carbon disulphide (CS2) (Pbcn, No. 60), P = 1.5 GPa | r²SCAN0 (remark: doubtful: it includes the strain energy of another functional's geometry) | enthalpy with the P42/mnm phase taken as zero -8.67 meV atom⁻¹
carbon diselenide (CSe2) (Cmce, No. 64), P = 2 GPa | DFT (LDA) | enthalpy with the P42/mnm phase taken as zero -43.72 meV atom⁻¹
carbon ditelluride (CTe2) (P41212, No. 92), P = 2 GPa | DFT (LDA) (remark: doubtful: it includes the strain energy of another functional's geometry) | enthalpy with the P42/mnm phase taken as zero -361.4 meV atom⁻¹
sulphur (S) (P41212, No. 92), P = 4 GPa | r²SCAN+D3(BJ) | enthalpy with the P42/mnm phase taken as zero 13.91 meV atom⁻¹